First-principles data

Task: estimate the DFT-r2SCAN result for Ni5Zn (Pmmn).
Answer: Ni 3d partial density of states at the Fermi level per eV per Ni atom 1.01 and Zn 3d partial density of states at the Fermi level per eV per Zn atom 0.018

Q: What does DFT-r2SCAN give for Y3MgSc3Se8 (R-3m)?
A: The Y 4d partial density of states at the Fermi level per eV per Y atom is 0.40, the Sc 3d partial density of states at the Fermi level per eV per Sc atom is 0.82 and the Se 4p partial density of states at the Fermi level per eV per Se atom is 0.046.

Q: What does DFT-r2SCAN give for HfAlB4 (Immm)?
A: The Hf 5d partial density of states at the Fermi level per eV per Hf atom is 0.42, the Al 3p partial density of states at the Fermi level per eV per Al atom is 0.044 and the B 2p partial density of states at the Fermi level per eV per B atom is 0.10.

Task: estimate the DFT-r2SCAN result for Co3GaSn5 (C2/m).
Answer: Co 3d partial density of states at the Fermi level per eV per Co atom 0.28, Ga 4s partial density of states at the Fermi level per eV per Ga atom 0.027, Ga 4p partial density of states at the Fermi level per eV per Ga atom 0.20, Sn 5s partial density of states at the Fermi level per eV per Sn atom 0.021 and Sn 5p partial density of states at the Fermi level per eV per Sn atom 0.16

Q: What does DFT-r2SCAN give for Ho2Ni2In (Cmmm)?
A: The Ho 5d partial density of states at the Fermi level per eV per Ho atom is 0.46, the Ni 3d partial density of states at the Fermi level per eV per Ni atom is 0.38, the In 5s partial density of states at the Fermi level per eV per In atom is 0.038 and the In 5p partial density of states at the Fermi level per eV per In atom is 0.42.

Q: What does DFT-r2SCAN give for Ba2In7Ga (P-4m2)?
A: The Ba 5d partial density of states at the Fermi level per eV per Ba atom is 0.21, the In 5s partial density of states at the Fermi level per eV per In atom is 0.042, the In 5p partial density of states at the Fermi level per eV per In atom is 0.23, the Ga 4s partial density of states at the Fermi level per eV per Ga atom is 0.085 and the Ga 4p partial density of states at the Fermi level per eV per Ga atom is 0.27.

Q: What does DFT-r2SCAN give for TiNb2Pt (P42/mmc)?
A: The Ti 3d partial density of states at the Fermi level per eV per Ti atom is 0.73, the Nb 4d partial density of states at the Fermi level per eV per Nb atom is 0.63 and the Pt 5d partial density of states at the Fermi level per eV per Pt atom is 0.26.

Task: estimate the DFT-r2SCAN result for MgZr (P-3m1).
Answer: Zr 4d partial density of states at the Fermi level per eV per Zr atom 0.68